Calculated properties

crystal & symmetry & theory & average volume per atom [Å^3/atom] \\
\hline
Ca$_5$Ga$_2$N$_4$ & Cmce, no. 64 & DFT (PBEsol) & 17.1 \\
SnSc$_2$Te$_4$ & F222, no. 22 & optB88-vdW & 31.8 \\
chalcopyrite-type zinc tin antimonide & - & HSE06 hybrid DFT & 31.5 \\
Y$_5$Ga$_2$Ge$_2$ & Cm, no. 8 & r2SCAN meta-GGA & 24.3 \\
Cu$_2$ZrSTe$_2$ & C2/m, no. 12 & r2SCAN meta-GGA & 23.6 \\
TiTaNi$_2$Si$_4$ & Pmm2, no. 25 & optB86b-vdW & 13.5 \\
SnHgS$_2$ & R$\bar{3}$m, no. 166 & DFT (PBEsol) & 24.8 \\
TaMoSi & P$\bar{6}$2m, no. 189 & DFT (PBEsol) & 15.0 \\
bismuth oxysulfide & Pnnm, no. 58 & DFT (PBEsol) & 17.4 \\
AuAg & P$\bar{6}$m2, no. 187 & r2SCAN meta-GGA & 17.4 \\
Al$_2$AsSb & Fdd2, no. 43 & SevenNet-0 (machine-learned potential) & 26.5 \\
Cd$_4$HgS$_4$Te & Cm, no. 8 & r2SCAN meta-GGA & 27.2 \\
CrCoIr$_2$ & P4/mmm, no. 123 & DFT (PBEsol) & 12.4 \\
Cs$_2$U$_2$O$_6$BrCl & Pm, no. 6 & r2SCAN meta-GGA & 23.8 \\
Ag$_3$PdZn$_2$Si$_4$ & C2, no. 5 & HSE12 & 17.5 \\
SrAuAs & I41md & r2SCAN meta-GGA & 25.1 \\
PdCo$_2$Ta$_4$Se$_{12}$ & C2/m, no. 12 & rVV10 & 22.0 \\
RbBaBr3 & Pmmn & r2SCAN meta-GGA & 40.5 \\
V2Sn & I4/mmm & MACE-MPA-0 (machine-learned potential) & 16.0 \\
In$_4$HgSe$_3$ & Pmn2$_1$, no. 31 & r2SCAN meta-GGA & 33.0 \\
RuNiCu$_2$ & R3m, no. 160 & SevenNet-0 (machine-learned potential) & 12.2 \\
IrPd & Fddd, no. 70 & DFT-LDA & 13.8 \\
Rb2CdPb & Cmcm & HSE06 hybrid DFT & 44.1 \\
Ag$_6$SnBi & P4/mmm, no. 123 & r2SCAN meta-GGA & 19.6 \\